Calculated properties

| crystal | space group | functional | PM-phase gap of the frontier-band model within DMFT [eV] | long-lived local moment from DMFT on the frontier bands [μ_B] |
|---|---|---|---|---|
| VO(SeO3) | P21/c | r2SCAN+DMFT on the frontier bands at 600 K, paramagnetic | 3.53 | 1 |